Computed values

- titanium ruthenium oxide (TiRuO₄) (Cc): r²SCAN+U maximum local magnetic moment 0.98 μB, magnetization 0.00 T
- FeP₃N₆ (P4₃2₁2): r²SCAN+rVV10 calculated density 3.25 g/cm3, decomposition energy (negative if stable) 9 meV per atom, E_coh 4.83 eV per atom